Computed values

compound, space group, method, result
CsCl-type TaMo, -, r2SCAN+rVV10, ρ_calc 13.95 g/cm³; cohesive energy 7.37 eV per atom; electronic DOS g(E_F) 0.56 per eV per atom
ErFe2Si2, I4/mmm, r²SCAN, ρ_calc 7.28 g/cm³; energy relative to the most stable decomposition products -50 meV/atom; electronic DOS g(E_F) 0.28 per eV per atom
W3MoC4, Imm2, r²SCAN, ρ_calc 13.89 g/cm³; energy relative to the most stable decomposition products 1 meV/atom; cohesive energy 7.67 eV per atom; electronic DOS g(E_F) 0.15 per eV per atom
Tl2Si2O5, P321, r2SCAN+rVV10, ρ_calc 5.71 g/cm³; energy relative to the most stable decomposition products 84 meV/atom; cohesive energy 5.42 eV per atom
Cs3Cu8Se6, C2/m, r²SCAN, ρ_calc 5.99 g/cm³; energy relative to the most stable decomposition products 17 meV/atom; cohesive energy 3.41 eV per atom; electronic DOS g(E_F) 0.32 per eV per atom
CsCl-type ScPd, -, PBE, ρ_calc 6.90 g/cm³; cohesive energy 4.81 eV per atom; electronic DOS g(E_F) 0.68 per eV per atom
BaLaAl4, P-3m1, r²SCAN, ρ_calc 4.40 g/cm³; energy relative to the most stable decomposition products 68 meV/atom; cohesive energy 3.74 eV per atom; electronic DOS g(E_F) 0.58 per eV per atom
UPt2Si2, P4/nmm, r²SCAN, ρ_calc 12.97 g/cm³; energy relative to the most stable decomposition products -104 meV/atom; cohesive energy 6.21 eV per atom; electronic DOS g(E_F) 0.48 per eV per atom
AcPdSi3, I4mm, r²SCAN, ρ_calc 7.18 g/cm³; energy relative to the most stable decomposition products -8 meV/atom; cohesive energy 5.00 eV per atom; electronic DOS g(E_F) 0.23 per eV per atom
MgRh3Te6, P-31m, r²SCAN, ρ_calc 7.38 g/cm³; cohesive energy 3.70 eV per atom; electronic DOS g(E_F) 0.199 per eV per atom
NiBe4Al, F-43m, r²SCAN, ρ_calc 3.74 g/cm³; energy relative to the most stable decomposition products -46 meV/atom; cohesive energy 4.21 eV per atom; electronic DOS g(E_F) 0.21 per eV per atom
AcRh6GaGe3, I4mm, r²SCAN, ρ_calc 9.83 g/cm³; energy relative to the most stable decomposition products 137 meV/atom; cohesive energy 5.20 eV per atom; electronic DOS g(E_F) 0.40 per eV per atom